Computed values

rev-vdW-DF2 gives Ru(10-10) with one Ru atom 0.7 Å below the surface replaced by Br (Br displaced from the lattice site after relaxation) a height of Br above the clean surface's top atoms of 1.08 Å, a displacement of Br from the lattice site of 1.77 Å, a distance from Br to the nearest Ru of 2.74 Å, a Bader charge of Br of -0.36 e and a largest displacement of a host atom of 0.07 Å.
rev-vdW-DF2 gives Br in place of one Pt atom 4.0 Å below the Si-terminated PtSi(011) surface (axes b < a < c) (remark: metastable, as a structure with a displaced host atom lies over 1 eV lower) a height of Br above the clean surface's top atoms of -4.20 Å, a displacement of Br from the lattice site of 0.65 Å, a distance from Br to the nearest Si of 2.44 Å, a distance from Br to the nearest Pt of 2.68 Å, a Bader charge of Br of -0.55 e and a largest displacement of a host atom of 0.46 Å.
rev-vdW-DF2 predicts that Br substituting for one Al atom at a depth of 4.3 Å in Al/Rh-terminated RhAl(110) has a height of Br above the clean surface's top atoms of -4.24 Å, a displacement of Br from the lattice site of 0.07 Å, a distance from Br to the nearest Rh of 2.58 Å, a distance from Br to the nearest Al of 3.02 Å, a Bader charge of Br of -0.18 e and a largest displacement of a host atom of 0.10 Å.
rev-vdW-DF2 gives one Br-for-Si substitution 0.4 Å deep in NbSi2(10-12) with Si termination (Br displaced from the lattice site after relaxation) a height of Br above the clean surface's top atoms of 0.61 Å, a displacement of Br from the lattice site of 1.60 Å, a distance from Br to the nearest Nb of 2.63 Å, a Bader charge of Br of -0.56 e and a largest displacement of a host atom of 0.10 Å.